First-principles data

r²SCAN+rVV10 run on densified SiO2 glass, one H2O molecule, most favorable site in one cell, center to nearest glass atom 2.16 Å before insertion, shortest contact after insertion 1.71 Å for H–O, no thermal motion (remark: the glass is a bond-switching model) finished: Bader charge of the molecule = -0.02 e, longest bond length in the molecule = 0.988 Å, largest displacement of an atom of the glass = 0.21 Å, strain energy of the glass = 1.01 eV